DFT results

Formula; Symmetry; Case; Functional; Average nearest-neighbor distance [angstrom]; z_max − z_min of the atomic positions [angstrom]; Average interlayer distance d [angstrom]
SbP; R3m; 2D sheet, 2-layer slab; r2SCAN+D3(BJ); 2.589; 4.920; 3.563